Simulation summary

Calculations on beta-trilithium hexafluorovanadate with r²SCAN+U yield a hole mass (along c) of 37 m_e. With r²SCAN+rVV10, we obtain for C26H48Cl2P2Pd (P1, no. 1) a bulk over shear modulus of 2.21, a longitudinal sound speed of 3.64 km/s, a transverse sound speed of 1.93 km/s, a mean sound speed of 2.16 km/s, a Debye temperature of 316 K and a minimum lattice thermal conductivity of 1.0 W/(m K). Calculations on Sc2Mg2Hf (I4/mmm, no. 139) with r²SCAN yield a wavelength (dip in reflectance) of 440 nm and a reflectance (dip in reflectance) of 49 %. Calculations on BaY2Ag3 (P4/mmm) with r²SCAN yield a nearest neighbours (Y–Ag) of 3.05 Å and a nearest neighbours (Ba–Ag) of 3.58 Å. With r²SCAN+U, we obtain for RbKMnO4 (Pnma) a net magnetic moment of 0.14 μB per atom. Calculations on TaAgAl2 (P4/mmm, no. 123) with r²SCAN (remark: metallic, and in good metals electrons carry most of the heat) yield a bulk over shear modulus of 1.86, a longitudinal sound speed of 5.33 km/s, a transverse sound speed of 2.98 km/s, a mean sound speed of 3.32 km/s, a Debye temperature of 392 K and a minimum lattice thermal conductivity of 0.99 W/(m K). Calculations on Au6In2Ga (P-3m1, no. 164) with r²SCAN yield a formation energy of -0.10 eV per atom. Calculations on Hf4AlSnC2 (P-6m2) with r²SCAN yield an absorption of a small sphere in water (400 to 700 nm) of 15 μm²/μm³ and an absorption of a small sphere in water (700 to 1350 nm) of 5.7 μm²/μm³. With r²SCAN, we obtain for La2CoPtGe4 (Amm2, no. 38) a log moment slope with log volume of 6.66 and a hydrostatic bulk modulus of 95.4 GPa. Calculations on Ag7Hf6F31 (R-3) with r²SCAN yield a nearest neighbours (Hf–F) of 2.05 Å, a nearest neighbours (Ag–F) of 2.44 Å and a nearest neighbours (F–F) of 2.61 Å. With r²SCAN+U, we obtain for manganese(II) selenite (Pnma, no. 62) a mean Bader basin volume (Mn) of 10.3 Å³, a mean Bader basin volume (Se) of 12.6 Å³ and a mean Bader basin volume (O) of 13.1 Å³. With r²SCAN+U, we obtain for Li2Fe3PtO8 (R-3m, no. 166) a calculated band gap with spin-orbit coupling of 0.00 eV. With r²SCAN, we obtain for NbFe2B4 (Immm, no. 71) a colour CIELAB (L*) of 77, a colour CIELAB (a*) of 0.00, a colour CIELAB (b*) of 4 and a colour CIELAB (C*) of 4. Calculations on Ba2Mg9Al3 (C2/c) with r²SCAN yield a states at the Fermi level per eV per atom of its element (Ba 5d) of 0.72 and a states at the Fermi level per eV per atom of its element (Al 3p) of 0.35. Calculations on NbPtGa (P-6m2, no. 187) with r²SCAN yield an absorption of a small sphere in water (400 to 700 nm) of 11 μm²/μm³ and an absorption of a small sphere in water (700 to 1350 nm) of 3.7 μm²/μm³. With r²SCAN, we obtain for calcium pentafluoroaluminate (Immm, no. 71) a mean Bader charge (Ca) of 1.72 e, a mean Bader charge (Al) of 2.65 e and a mean Bader charge (F) of -0.87 e. Calculations on RbRuOsO6 (Imma, no. 74) with r²SCAN yield a volume of 14.3 Å³ per atom. With r²SCAN+rVV10, we obtain for the 121Sb Mössbauer resonance in La4BiSbS2 (P2/m, no. 10) an isomer shift against InSb (Sb) of 1.16 mm/s, a quadrupole coupling (Sb) of -0.75 mm/s, a field gradient Vzz (Sb) of 1.71 ×10²¹ V/m² and a field gradient's asymmetry (Sb) of 0.11. With HSE06, we obtain for Gd2Ni2O5 (P4/mmm, no. 123) a calculated band gap of 1.98 eV. With r²SCAN+rVV10, we obtain for LaRh4Bi12 (Im-3, no. 204) a plasma frequency of 2.37 eV, a rms Fermi velocity of 3.23 ×10⁵ m/s and a resistivity times mean free path of 30.4 ×10⁻¹⁶ Ω m². Calculations on BaMg2InSi (I4mm, no. 107) with r²SCAN yield a wavelength (dip in reflectance) of 400 nm and a reflectance (dip in reflectance) of 47 %. With r²SCAN, we obtain for KHgZnF6 (P-31c, no. 163) a site moments (Hg) of 0.24 μB, a site moments (Zn) of 0.08 μB and a site moments (F) of 0.12 μB. With r²SCAN+rVV10 shifted to the HSE06 gap, we obtain for potassium pyruvate (P2_1/c, no. 14) a refractive index at 589 nm (at 35° from a) of 1.46, a refractive index at 589 nm (at 41° from c) of 1.53 and a refractive index at 589 nm (along b) of 1.65. Calculations on Rh8Ir (I4/mmm, no. 139) with r²SCAN yield a states at the Fermi level per eV per atom of its element (Rh 4d) of 1.05 and a states at the Fermi level per eV per atom of its element (Ir 5d) of 1.12.